| Formula | Case | Functional | Remark | Result |
|---|---|---|---|---|
| Al2O3 on cation-terminated In0.5Ga0.5As(001) | O atom (bonded to 1 Al at 1.75 Å and 1 Ga at 1.86 Å with an angle of 111°; 0.1 Å into the amorphous Al2O3 from the interface) in a stack | PBEsol ΔSCF on HSE06 geometries | atoms' shifts narrowly missed their lab check; one small model of the interface; the alloy is an ordered stand-in | oxygen 1s binding energy minus its average over the interior of the amorphous Al2O3 layer -1.56 eV; initial-state O 1s core-level shift with respect to the average line position inside the a-Al2O3 -0.28 eV; total minus initial-state O 1s core-level shift (both relative to the mean line inside the amorphous Al2O3) -1.28 eV |
| bare Pt(111) | O atom (in CO; bonded to C) of the adsorbed product of the step Ru(dmbd)(CO)3 → Ru(dmbd)(CO)2* + CO* (dmbd = 2,3-dimethylbutadiene), coverage 0.94 per nm² | RPBE ΔSCF on r2SCAN+rVV10 geometries | not checked against measurements; the program warned about the relaxation's electronic state; the product may have lower forms | O 1s core-level shift relative to O bonded to C in gas-phase Ru(dmbd)(CO)3, with the work function of the adsorbate-free surface added -3.04 eV |
| amorphous InGaZnO4 of low density (5.53 g/cm³) | O atom (of a hydroxyl; neighbours Zn at 1.96 Å (which has 4 O), Zn at 2.10 Å (4 O), Zn at 2.20 Å (5 O); H at 0.966 Å; 0.97 Å from the defect) at interstitial H (charge -1; as a hydroxyl; nearest metals Zn at 2.5 Å, Zn at 2.5 Å, Zn at 2.7 Å, Zn at 3.2 Å and Zn at 3.6 Å) | r2SCAN ΔSCF | a learned potential made the glass; it may ionize in a larger cell; metals trap two of the electrons, and in HSE06 such forms are almost never as stable as charge +1; includes a lasting rearrangement of the glass; without the cell's charged background, about 0.2 eV higher per unit of positive charge | O 1s core-level shift (CLS) from the mean O binding energy in the pristine film 0.83 eV |
| HfO2/SiO2 on Si(001) | O atom (bonded to 2 Si at 1.62 Å with an angle of 147°; 3.4 Å from the defect's centre; 2.5 Å into the amorphous SiO2 from the Si/SiO2 interface at the channel's upper face) at a Si dangling bond (backed by two Si and one O) with added CH3 (charge 0; 0.2 Å into the amorphous SiO2 from the Si/SiO2 interface at the channel's upper face) in a stack | HSE06 ΔSCF | atoms' shifts narrowly missed their lab check; one small model of the interface | O 1s core-level shift relative to the same atom in the defect-free structure 0.00 eV |
| bare (111)-oriented copper surface | O atom (bonded to C and Hf, and to Cu of the surface; one of 2 alike) of intact adsorbed Hf(OMe)4, surface coverage 1.14 nm⁻² | RPBE ΔSCF on r2SCAN+rVV10 geometries | not checked against measurements | core-level O 1s binding-energy shift (relative to O bonded to C and Hf in gaseous Hf(OMe)4, after adding the adsorbate-free surface's work function) -1.08 eV |
| amorphous 4:1:1 indium-gallium-zinc oxide | O atom (neighbours Zn at 1.94 Å (which has 5 O), In at 2.10 Å (6 O), In at 2.19 Å (6 O), In at 2.27 Å (6 O)), quenched sample no. 4, free of defects | HSE06 ΔSCF on r2SCAN geometries | not checked against measurements; a learned potential made the glass | O 1s core-level shift (CLS) from the mean O binding energy in the pristine film -0.39 eV |
| amorphous Al2O3 on amorphous SiO2 | O atom (bonded to 1 Si at 1.72 Å and 2 Al at 1.83 to 1.85 Å; 4.2 Å from the defect's centre; 1.3 Å into the amorphous Al2O3 from the interface) at an O vacancy with added F (charge -1; 1.1 Å into the amorphous Al2O3 from the interface) in a stack | PBEsol ΔSCF on HSE06 geometries | atoms' shifts narrowly missed their lab check; one small model of the interface; atoms move off their sites | O 1s core-level shift relative to the same atom in the defect-free structure -0.92 eV; initial-state part of the defect-induced O 1s BE shift (same atom, with vs. without the defect) -0.77 eV; final-state contribution to the O 1s core-level shift relative to the same atom without the defect -0.15 eV |
| amorphous 10:1:1 indium-gallium-zinc oxide | O atom (of a hydroxyl; neighbours In at 2.12 Å (which has 6 O), In at 2.20 Å (5 O); H at 0.968 Å; 0.97 Å from the defect) at an O vacancy holding two H (charge +2; as one H on metal and a hydroxyl; the missing O was bonded to 3 In; nearest metals In at 1.8 Å, In at 2.3 Å, In at 2.3 Å, In at 3.2 Å and In at 3.6 Å) | LAK ΔSCF on r2SCAN geometries | a learned potential made the glass; without the cell's charged background, about 0.2 eV higher per unit of positive charge | O 1s core-level shift (CLS) from the mean O binding energy in the pristine film 1.85 eV |
| Al2O3 on Si(001) | O atom (bonded to 4 Al at 1.82 to 2.29 Å; 5.4 Å into the amorphous Al2O3 from the interface) in a stack | PBEsol ΔSCF on HSE06 geometries | atoms' shifts narrowly missed their lab check; one small model of the interface | oxygen 1s binding energy minus its average over the interior of the amorphous Al2O3 layer 0.47 eV; initial-state O 1s core-level shift with respect to the average line position inside the a-Al2O3 0.55 eV; total minus initial-state O 1s core-level shift (both relative to the mean line inside the amorphous Al2O3) -0.08 eV |
| model 2 of an amorphous SiO2 film on amorphous InGaZnO4 | O atom (bonded to 1 H at 0.99 Å, 1 Zn at 1.94 Å and 2 In at 2.15 to 2.35 Å; bonded to the added H; 4.8 Å into the amorphous InGaZnO4 from the interface) at Mg on Ga's site with added H (charge 0; 4.3 Å into the amorphous InGaZnO4 from the interface) in a stack | r2SCAN ΔSCF on HSE06 geometries | atoms' shifts narrowly missed their lab check; one small model of the interface | O 1s core-level shift relative to the same atom in the defect-free structure 2.12 eV |
| HfO2/SiO2 on s-Si0.75Ge0.25(001) (pseudomorphic to Si) | O atom (bonded to 2 Si at 1.64 Å with an angle of 147°; 1.6 Å from the defect's centre; at the Si0.75Ge0.25/SiO2 interface at the channel's lower face) at a Si dangling bond (backed by two Ge and one O) (charge 0; spin moment 1 μB; 0.4 Å into the Si0.75Ge0.25 from the Si0.75Ge0.25/SiO2 interface at the channel's lower face) in a stack | HSE06 ΔSCF | atoms' shifts narrowly missed their lab check; one small model of the interface; the alloy is an ordered stand-in; the mean of any spin-split line | O 1s core-level shift relative to the same atom in the defect-free structure -0.11 eV |
| Ga2O3 (amorphous) | O atom (neighbours Ga at 1.82 Å (which has 4 O), Ga at 1.84 Å (5 O), Ga at 1.85 Å (4 O)), quenched sample no. 1, free of defects | LAK ΔSCF on r2SCAN geometries | not checked against measurements; a learned potential made the glass | O 1s core-level shift (CLS) from the mean O binding energy in the pristine film 0.49 eV |
| amorphous 1:3:2 indium-gallium-zinc oxide | O atom (neighbours Ga at 1.96 Å (which has 5 O), Zn at 1.97 Å (4 O), Zn at 1.98 Å (5 O), Zn at 2.06 Å (4 O); 3.55 Å from the defect) at an O vacancy (charge 0; the missing O was bonded to 1 In, 1 Ga and 2 Zn; nearest metals Ga at 1.4 Å, Zn at 1.4 Å, In at 2.5 Å, Zn at 2.7 Å and Zn at 3.4 Å) | r2SCAN ΔSCF | not checked against measurements; a learned potential made the glass | O 1s core-level shift (CLS) from the mean O binding energy in the pristine film -0.57 eV |
| (0001) surface of β-Si3N4 with NH2 and NH coverages of 6.0 and 6.0 nm⁻² | O atom (in C5HF6O2, which has no bond to the surface; bonded to C; accepting an H bond from N; one of 2 alike) of reacted hexafluoroacetylacetone (enol) (split into C5HF6O2 (with no bond to the surface) and H (on N)), surface coverage 0.67 nm⁻² | PBEsol ΔSCF on r2SCAN+rVV10 geometries | not checked against measurements; other products may be lower | core-level O 1s binding-energy shift (relative to O bonded to C in gaseous Hhfac) -3.76 eV |
| (101)-oriented α-cristobalite SiO2 with a single-silanol surface concentration of 4.9 × 10¹⁴ cm⁻² | O atom (in C4H10AlO4; bonded to 2 O) of the adsorbed product of the step O-AlMe(OiPr)* + O3 → O-Al(OiPr)(OOOMe)* (earlier: AlMe2(OiPr) monomer binds at O-H and loses Me as CH4), surface coverage 0.61 nm⁻² | r2SCAN ΔSCF on r2SCAN+rVV10 geometries | not checked against measurements; the product may have lower forms; less sure, as electrons probably drifted into a level that the hole pulls down | core-level O 1s binding-energy shift (relative to O bonded to 2 O in gaseous O3) -6.63 eV; final-state (screening) part of the O 1s shift (relative to O bonded to 2 O in gaseous O3) -2.17 eV |
| a-Al2O3-coated a-InGaZn4O7 | O atom (bonded to 1 Ga at 1.87 Å and 3 Zn at 1.94 to 2.12 Å; 2.2 Å into the amorphous InGaZn4O7 from the interface) in a stack | PBEsol ΔSCF on HSE06 geometries | atoms' shifts narrowly missed their lab check; one small model of the interface | oxygen 1s binding energy minus its average over the interior of the amorphous InGaZn4O7 layer 0.19 eV; initial-state O 1s core-level shift with respect to the average line position inside the a-InGaZn4O7 -0.10 eV; total minus initial-state O 1s core-level shift (both relative to the mean line inside the amorphous InGaZn4O7) 0.29 eV |
| orthorhombic HfO2(100) slab supported on non-crystalline Al2O3 | mean line of the regular O atoms inside the amorphous Al2O3 in a stack | r2SCAN ΔSCF on HSE06 geometries | one small model of the interface; the band offset between the layers probably has the wrong sign | O 1s photoelectron peak shift in binding energy, zeroed at the mean line within the orthorhombic HfO2 film 0.80 eV |
| TaN(001)/a-HfO2/TaN(001) MIM structure with 4.8 added oxygen atoms per nm² | O atom (bonded to 3 Hf at 2.09 to 2.15 Å; 4.3 Å into the amorphous HfO2 from the electrode's outer plane) in a stack | r2SCAN ΔSCF | atoms' shifts narrowly missed their lab check; one small model of the interface; the stack has a lower, rebuilt form; the shift's zero is unsure by a few tenths of an eV | O 1s CLS vs. mean BE in a-HfO2 at 3–5.5 Å from the metal -0.27 eV |
| amorphous HfO2 on amorphous SiO2 | O atom (bonded to 3 Hf at 2.02 to 2.11 Å; 2.0 Å from the defect's centre; 3.4 Å into the amorphous HfO2 from the interface) at an O vacancy (charge +1; spin moment 1 μB; 2.7 Å into the amorphous HfO2 from the interface) in a stack | PBEsol ΔSCF on HSE06 geometries | atoms' shifts narrowly missed their lab check; one small model of the interface; the mean of any spin-split line; includes a wider rearrangement of the stack | O 1s XPS peak shift toward higher binding energy from the average position inside the amorphous HfO2 before the defect is introduced 0.51 eV |
| hydroxylated m-HfO2(-111) with terminal and bridging OH coverages of 2.3 and 2.3 nm⁻² | O atom (bonded to H and C; donating an H bond to O) of intact adsorbed HCOOH, surface coverage 0.76 nm⁻² | r2SCAN ΔSCF on r2SCAN+rVV10 geometries | not checked against measurements; at best metastable, as a reacted form is lower | XPS chemical shift of O 1s vs. O bonded to H and C in the free HCOOH molecule -1.75 eV; initial-state part of the O 1s shift (relative to O bonded to H and C in gaseous HCOOH) 0.08 eV; final-state (screening) part of the O 1s shift (relative to O bonded to H and C in gaseous HCOOH) -1.83 eV |
| indium zinc oxide (amorphous, 1 In per 1 Zn) | O atom (neighbours Zn at 1.97 Å (which has 3 O), In at 2.24 Å (5 O), In at 2.28 Å (6 O), In at 2.31 Å (5 O); 2.75 Å from the defect) at an O vacancy holding one H (charge +1; as H on metal; the missing O was bonded to 2 In and 1 Zn; nearest metals Zn at 1.9 Å, In at 1.9 Å, In at 2.1 Å, Zn at 3.4 Å and Zn at 3.5 Å) | LAK ΔSCF on r2SCAN geometries | not checked against measurements; a learned potential made the glass; without the cell's charged background, about 0.2 eV higher per unit of positive charge | O 1s core-level shift (CLS) from the mean O binding energy in the pristine film 0.20 eV |
| TiN(001)/a-ZrO2/TiN(001) stack | O atom (bonded to 2 Zr at 1.94 to 2.02 Å with an angle of 110°; 3.8 Å into the amorphous ZrO2 from the electrode's outer plane) in a stack | PBEsol ΔSCF on r2SCAN geometries | atoms' shifts narrowly missed their lab check; one small model of the interface; the stack has a lower, rebuilt form; the shift's zero is unsure by a few tenths of an eV | O 1s CLS vs. mean BE in a-ZrO2 at 3–5.5 Å from the metal -0.93 eV; initial-state O 1s core-level BE shift (zero at the mean line 3–5.5 Å from the metal in amorphous ZrO2) -0.79 eV; electronic relaxation contribution to the O 1s BE shift vs. the average over oxygen atoms 3 to 5.5 Å from the metal in amorphous ZrO2 -0.14 eV |
| amorphous 2:1:2 indium-gallium-zinc oxide | O atom (neighbours In at 2.09 Å (which has 6 O), In at 2.09 Å (4 O), In at 2.10 Å (6 O); 2.4 Å from the defect) at interstitial H (charge -1; as H on metal; nearest metals Ga at 1.7 Å, Ga at 1.8 Å, In at 2.7 Å, Zn at 3.0 Å and Ga at 3.3 Å) | r2SCAN ΔSCF | not checked against measurements; a learned potential made the glass; usually not the lowest form at this charge; without the cell's charged background, about 0.2 eV higher per unit of positive charge | O 1s core-level shift (CLS) from the mean O binding energy in the pristine film -0.73 eV |
| amorphous 3:1:2 indium-gallium-zinc oxide | O atom (neighbours Ga at 1.87 Å (which has 4 O), In at 2.21 Å (5 O), In at 2.34 Å (5 O), In at 2.52 Å (6 O); 2.53 Å from the defect) at an O vacancy holding one H (charge +1; as H on metal; the missing O was bonded to 2 In, 1 Ga and 1 Zn; nearest metals Zn at 2.0 Å, In at 2.1 Å, Ga at 2.3 Å, In at 2.5 Å and Zn at 3.2 Å) | r2SCAN ΔSCF | not checked against measurements; a learned potential made the glass; without the cell's charged background, about 0.2 eV higher per unit of positive charge | O 1s core-level shift (CLS) from the mean O binding energy in the pristine film 0.40 eV |
| bare (110)-oriented tungsten surface | O atom (in CH3O2S; bonded to S, and to W of the surface; one of 2 alike) of reacted MeSO3H (split into CH3O2S (on W) and OH (on W)), surface coverage 0.88 nm⁻² | r2SCAN ΔSCF on r2SCAN+rVV10 geometries | not checked against measurements; other products may be lower | core-level O 1s binding-energy shift (relative to O bonded to S in gaseous MeSO3H, after adding the adsorbate-free surface's work function) -2.20 eV; initial-state part of the O 1s shift (relative to O bonded to S in gaseous MeSO3H, after adding the adsorbate-free surface's work function) 1.35 eV; final-state (screening) part of the O 1s shift (relative to O bonded to S in gaseous MeSO3H, after adding the adsorbate-free surface's work function) -3.55 eV |
| amorphous 1:2:1 indium-gallium-zinc oxide | O atom (neighbours Ga at 1.85 Å (which has 4 O), Ga at 1.97 Å (5 O), In at 2.10 Å (5 O)), quenched sample no. 2, free of defects | r2SCAN ΔSCF | not checked against measurements; a learned potential made the glass | O 1s core-level shift (CLS) from the mean O binding energy in the pristine film 0.28 eV |
| Si(001)/SiO2/Hf0.5Zr0.5O2 stack | O atom (bonded to 2 Si at 1.61 to 1.64 Å with an angle of 147°; 2.6 Å into the amorphous SiO2 from the Si/SiO2 interface at the channel's lower face) in a stack | PBEsol ΔSCF on HSE06 geometries | atoms' shifts narrowly missed their lab check; one small model of the interface | O 1s binding energy shift with respect to the average peak position within the amorphous SiO2 on the upper surface of the channel -0.03 eV; O 1s core-level shift in the initial-state approximation, relative to the average for atoms inside the amorphous SiO2 covering the top face of the channel 0.04 eV; O 1s BE shift due to final-state effects, relative to the average line inside the amorphous SiO2 layer on the upper side of the channel -0.07 eV |
| amorphous 1:1:2 indium-gallium-zinc oxide | O atom (of a hydroxyl; neighbours Zn at 2.14 Å (which has 5 O), In at 2.18 Å (6 O), In at 2.37 Å (6 O); H at 0.967 Å; 0.97 Å from the defect) at interstitial H (charge +1; as a hydroxyl; nearest metals Zn at 2.5 Å, Zn at 2.6 Å, In at 2.7 Å, In at 2.8 Å and Ga at 2.9 Å) | r2SCAN ΔSCF | a learned potential made the glass; includes a lasting rearrangement of the glass; without the cell's charged background, about 0.2 eV higher per unit of positive charge | O 1s core-level shift (CLS) from the mean O binding energy in the pristine film 1.51 eV |
| TiN(001)/m-HfO2(010)/TiN(001) stack | O atom (bonded to 3 Hf at 2.12 to 2.18 Å and 1 Ti at 2.25 Å; 5.1 Å from the defect's centre; 2.2 Å into the monoclinic HfO2(010) from the electrode's outer plane) at an O vacancy (4.2 Å into the monoclinic HfO2(010) from the electrode's outer plane) in a stack | PBEsol ΔSCF on r2SCAN geometries | atoms' shifts narrowly missed their lab check; one small model of the interface; the stack has a lower, rebuilt form; atoms move off their sites | O 1s core-level shift relative to the same atom in the defect-free structure 0.82 eV; initial-state part of the defect-induced O 1s BE shift (same atom, with vs. without the defect) 0.75 eV; final-state contribution to the O 1s core-level shift relative to the same atom without the defect 0.07 eV |
| gallium zinc oxide (amorphous, 2 Ga per 1 Zn) | O atom (neighbours Ga at 1.80 Å (which has 4 O), Zn at 1.90 Å (3 O), Zn at 1.93 Å (4 O); 2.47 Å from the defect) at interstitial H (charge -1; as H on metal; nearest metals Zn at 1.6 Å, Zn at 1.7 Å, Zn at 2.4 Å, Zn at 2.8 Å and Ga at 3.5 Å) | r2SCAN ΔSCF | not checked against measurements; a learned potential made the glass; usually not the lowest form at this charge; includes a lasting rearrangement of the glass; without the cell's charged background, about 0.2 eV higher per unit of positive charge | O 1s core-level shift (CLS) from the mean O binding energy in the pristine film -0.40 eV |
| gallium zinc oxide (amorphous, 5 Ga per 1 Zn) | O atom (neighbours Ga at 1.82 Å (which has 4 O), Ga at 1.83 Å (4 O), Zn at 2.11 Å (5 O); 2.65 Å from the defect) at an O vacancy (charge +2; the missing O was bonded to 3 Ga; nearest metals Ga at 2.3 Å, Ga at 2.3 Å, Ga at 2.6 Å, Ga at 2.8 Å and Ga at 3.5 Å) | r2SCAN ΔSCF | not checked against measurements; a learned potential made the glass; without the cell's charged background, about 0.2 eV higher per unit of positive charge | O 1s core-level shift (CLS) from the mean O binding energy in the pristine film -0.23 eV |
| atomistic model 2 of SiO2 on the (001) surface of silicon | O atom (bonded to 2 Si at 1.62 Å with an angle of 171°; 2.2 Å from the defect's centre; 2.0 Å into the amorphous SiO2 from the interface) at an O vacancy (charge 0; 1.4 Å into the amorphous SiO2 from the interface) in a stack | HSE06 ΔSCF | atoms' shifts narrowly missed their lab check; one small model of the interface | O 1s core-level shift relative to the same atom in the defect-free structure -0.21 eV |